Computed values

crystal	case	method	remark	shortest Al–C bond length [angstrom]	max. Al-C bond distance [angstrom]	Al–Cl bond length [angstrom]	r(Al_ads–F_surf) [angstrom]	z − z(top heavy atom of the adsorbate-free surface) [angstrom]
AlN(0001) with a 3:4 ratio of adsorbed F to top-layer Al	Al atom (bonded to 2 C and Cl, and to F of the surface) of intact adsorbed AlMe2Cl, adsorbed at a surface density of 1.00 × 10¹⁴ per cm²	r2SCAN+rVV10	the slab has an unscreened polarization field; at best metastable, as a reacted form is lower; a bond of the surface opens	1.91	2.00	2.26	1.77	1.0